DFT results

LaCu2InSn (P4/nmm) | r2SCAN | Cu–Sn nearest-neighbor distance 2.54 Å | Cu–In nearest-neighbor distance 2.67 Å | La–Sn nearest-neighbor distance 3.37 Å
K2NaCrBr6 (P2_1/c) | r2SCAN+U+rVV10 | net magnetization 0.3 μB per atom
Zr3Pd4Sb4 (Pm) | r2SCAN | plasma frequency 1.15 eV | rms electron group velocity at E_F 2.39 ×10⁵ m/s | ρ_0λ product 98.4 ×10⁻¹⁶ Ω m² | lowest plasma frequency ω_p 0.75 eV | ħω_p (max) 1.44 eV | best-axis ρλ 68.2 ×10⁻¹⁶ Ω m²
LiNbO3-type NiTiO3 | r2SCAN+U | average QTAIM charge of Ni 1.34 e | average QTAIM charge of Ti 2.37 e | average QTAIM charge of O -1.24 e
Na2CaCeSe4 (P2/m) | r2SCAN+rVV10 | stiffness matrix element C11 78.4 GPa | stiffness matrix element C12 23.1 GPa | stiffness matrix element C13 24.1 GPa | stiffness matrix element C22 82.0 GPa | stiffness matrix element C23 23.5 GPa | stiffness matrix element C33 53.4 GPa
Ni7GaAs2 (I4/mmm) | r2SCAN | N_3d(E_F) of Ni in states/(eV·Ni atom) 0.35 | N_4s(E_F) of Ga in states/(eV·Ga atom) 0.059 | N_4p(E_F) of Ga in states/(eV·Ga atom) 0.14 | N_4s(E_F) of As in states/(eV·As atom) 0.024 | N_4p(E_F) of As in states/(eV·As atom) 0.27
Y8GeSi3Se4 (R-3m) | r2SCAN | unscreened Drude plasma frequency ħω_p 2.06 eV | lowest bare plasma energy over all polarisations 1.83 eV | energy of the lowest plasmon mode 15.48 eV | solar-weighted absorptance of an optically thick sample 61 % | T_lum (film thickness 10 nm) 43 % | hyperbolic bandwidth 0.00 eV
BaSrPdZn (R3m) | r2SCAN+rVV10 | ΔE_f -0.4 eV/atom
Rb2EuCl4 (I4/mmm) | r2SCAN+rVV10 | Eu–Cl nearest-neighbor distance 2.75 Å | Rb–Cl nearest-neighbor distance 3.15 Å
CaAcAlS4 (P2_1/m) | r2SCAN | energy separation between the two highest valence bands 0.23 eV
CaLa2Ag3 (P4/mmm) | r2SCAN (remark: metallic, and in good metals electrons carry most of the heat) | bulk modulus divided by modulus of rigidity 2.60 | P-wave velocity V_P 3.28 km s⁻¹ | transverse speed of sound 1.65 km s⁻¹ | average sound velocity 1.85 km s⁻¹ | Debye temperature 184 K | minimum lattice contribution to the thermal conductivity 0.41 W m⁻¹ K⁻¹
La2Ni2Ga (C2/c) | r2SCAN | occupation n_4s per Ga atom 1.2 | occupied Ga 4s band centre relative to E_F -6.57 eV | occupation n_4p per Ga atom 2.3 | occupied Ga 4p band centre relative to E_F -2.17 eV
C3H10N9NaO5 (Pc) | r2SCAN+rVV10 | electric field gradient V_zz at Na 1.16 ×10²¹ V/m² | asymmetry parameter of the electric field gradient at Na 0.48 | magnitude of the Na quadrupole coupling constant 2.91 MHz | highest NQR transition frequency for Na 1.51 MHz
Cs2RbAsO4 (Imm2) | r2SCAN | electron band mass 0.47 m_0
VRh6Pt5 (Cmmm) | r2SCAN | occupation n_3d per V atom 3.7 | occupied V 3d band centre relative to E_F -2.48 eV | occupation n_4d per Rh atom 8.2 | occupied Rh 4d band centre relative to E_F -2.89 eV | occupation n_5d per Pt atom 8.8 | occupied Pt 5d band centre relative to E_F -3.88 eV
TiIrO4 (Pc) | r2SCAN | stiffness matrix element C44 129 GPa | stiffness matrix element C55 64.1 GPa | stiffness matrix element C66 166 GPa | stiffness matrix element C15 22.5 GPa | stiffness matrix element C25 -10.0 GPa | stiffness matrix element C35 -8.2 GPa
YPtGa (Pnma) | r2SCAN | B_0 122 GPa
Rb2W2O3(O2)4·3H2O (P-1) | r2SCAN shifted to the HSE06 gap | photon energy at which the direct absorption coefficient reaches 1 μm⁻¹ 4.85 eV | calculated absorption onset relative to the band gap 0.02 eV | photon energy at which the direct absorption coefficient reaches 10 μm⁻¹ 5.03 eV | α_dir(589 nm) 0.00 per μm | maximum theoretical PV efficiency for a 0.5-micrometer-thick absorber (direct absorption only) 0.0 %
C10H8Cl2N2S2Sn (C2/c) | r2SCAN+rVV10 | H–C nearest-neighbor distance 1.08 Å | N–C nearest-neighbor distance 1.34 Å | C–S nearest-neighbor distance 1.74 Å | N–Sn nearest-neighbor distance 2.26 Å | Sn–Cl nearest-neighbor distance 2.41 Å
BaIr2Ge2 (P2_1/c) | r2SCAN | Ir–Ge nearest-neighbor distance 2.39 Å | Ba–Ir nearest-neighbor distance 3.28 Å
HfCo6Si4 (P-6m2) | r2SCAN | occupation n_5d per Hf atom 3.1 | occupied Hf 5d band centre relative to E_F -3.15 eV | occupation n_3d per Co atom 8.0 | occupied Co 3d band centre relative to E_F -2.11 eV | occupation n_3p per Si atom 3.0 | occupied Si 3p band centre relative to E_F -4.53 eV
V4Mn2Zn3C3 (C2/c) | r2SCAN | ΔE_f -0.3 eV/atom
ordered Ba0.625Sr0.375 (Cmmm) | r2SCAN (remark: metallic, and in good metals electrons carry most of the heat) | bulk modulus divided by modulus of rigidity 1.51 | P-wave velocity V_P 2.35 km s⁻¹ | transverse speed of sound 1.40 km s⁻¹ | average sound velocity 1.55 km s⁻¹ | Debye temperature 117 K | minimum lattice contribution to the thermal conductivity 0.18 W m⁻¹ K⁻¹
ScAgGa2 (Pnma) | r2SCAN | mean atomic volume 17 A^3/atom